With PET-MAD-S 1.6 (machine-learned potential), we obtain for NbRuCu (I4mm) a bulk modulus of 189 GPa. With MACE-MPA-0 (machine-learned potential), we obtain for MnFe₂In₃ (Cmmm, orthorhombic) a bulk modulus of 80 GPa.